Simulation summary

Crystal; Symmetry; Functional; Remark; Result
CoFeB2; Pmc21; r2SCAN meta-GGA; -; "mass per unit volume 7.27 g/cm^3; energy relative to competing phases 41 meV/atom; electronic DOS g(E_F) 0.32 per eV per atom"
orthorhombic RbO(001)/cubic Ge(110) stack; -; r2SCAN+rVV10 with HSE06 band edges; -; "E_v(RbO) - E_v(Ge) -0.993 eV; E_c(RbO) - E_c(Ge) 1.83 eV"
orthorhombic Zr3AlN(010)/fcc Cu(111) stack, coincidence cell 2; -; r2SCAN+rVV10; -; "W_sep 3.61 J m⁻²; d_min (film–substrate) 2.51 angstrom; ΔΦ (Zr3AlN relative to Cu) -0.974 eV"
trigonal BaZnO2(01-12)/cubic ZnSe(110) stack; -; r2SCAN+rVV10; -; "W_sep 1.19 J m⁻²; d_min (film–substrate) 1.94 angstrom; dipole-induced potential shift at the interface -0.922 eV"
R-3m NaLuS2(10-14) on I-42d CuInS2(110); -; r2SCAN+rVV10 with HSE06 band edges; -; "E_v(NaLuS2) - E_v(CuInS2) -1.00 eV; E_c(NaLuS2) - E_c(CuInS2) 1.06 eV"
PtTeSe/PtTeS vdW heterojunction; -; r2SCAN+rVV10 with HSE06 band edges; this method failed a lab check: barrier for holes; E_v(PtTeS) - E_v(PtTeSe) -0.668 eV
cubic CrN(100)/cubic RbMnF3(100) stack; -; r2SCAN+rVV10; -; "W_sep 1.88 J m⁻²; d_min (film–substrate) 2.07 angstrom; dipole-induced potential shift at the interface 1.05 eV"
PtTeS/Mo0.75W0.25S2 vdW heterojunction; -; r2SCAN+rVV10; -; "binding energy E_b 16.6 meV Å⁻²; d_interlayer 3.31 angstrom; interface dipole (ID) 0.119 eV"